Simulation summary

Formula & Symmetry & System & Theory & Remark & Result & observed \\
\hline
Mo1 S4 W1 & P-6m2, hexagonal & - & HSE06+D3(BJ) & - & calculated smallest direct gap 1.972 eV & Mo0.5W0.5S2 (alloy, P63/mmc): smallest direct gap 1.86 eV (300 K, A exciton transition energy, exciton binding not added) \\
As1 Ga2 In2 Sb3 & R3m, rhombohedral & - & MS0 & - & volume 30.4 Å³/atom & - \\
Ca2 Ir1 Sm1 & Cmcm, orthorhombic & - & SevenNet-0 (machine-learned potential) & - & lowest optical phonon at the zone centre (negative if imaginary) 42.43 cm⁻¹ & - \\
Ga2B4N5As & P3m1 & on the lattice of Ga2B4N5P & rVV10 & - & density of states within about 0.4 eV of the Fermi level 0.236 states/eV per atom & - \\
Ca1 S1 Sr1 Te1 & R3m, rhombohedral & - & MS1 & - & mean electron mass 0.41 m_e & - \\
CBr4 & Fdd2 & - & r2SCAN+D3(BJ) & - & hole mass (harmonic mean over directions) 2.671 m_e & - \\
Ca2MgAuN & P4/mmm & on the lattice of Ca2MgZnN & r²SCAN & - & density of states within about 0.2 eV of the Fermi level 0.505 states/eV per atom; shear modulus (Hill average) 33.36 GPa; Young's modulus (Hill average) 84.28 GPa; elastic constant C11 108.6 GPa; elastic constant C12 22.83 GPa; elastic constant C13 37.37 GPa & - \\
Al1 Ca1 Ir1 O6 & P-31c, trigonal & - & r²SCAN & - & volume 12.2 Å³/atom & - \\
HgF (mercurous fluoride) & I4/mmm, tetragonal & at 0.5 GPa & G0W0+BSE & - & refractive index at 589 nm with excitons 2.203 & - \\
La8 S1 Sb2 Se1 Te4 & C2/m, monoclinic & - & r2SCAN+SOC & - & calculated band gap 0.00 eV & - \\
C7H8N4S & P21, monoclinic & - & LDA & - & calculated smallest direct gap 2.678 eV & - \\
Ag1 Al4 Na2 Pd3 & P-4m2, tetragonal & - & r²SCAN & - & volume 18.8 Å³/atom & - \\
Ba1 Br1 S1 & C2/m, monoclinic & - & r²SCAN & doubtful: two programs disagree under PBEsol & hole mass (harmonic mean over directions) 2.762 m_e & - \\
CH7N7O4 & Pc, monoclinic & - & r2SCAN+D3(BJ)-ATM & - & calculated band gap 2.65 eV & - \\
S1 Se5 Sn5 & Cm, monoclinic & - & r²SCAN & - & energy of formation -0.40 eV/atom & - \\
Y4Ir7Pb6 & Im-3m & - & r2SCAN+SOC & - & volume 20.5 Å³/atom & - \\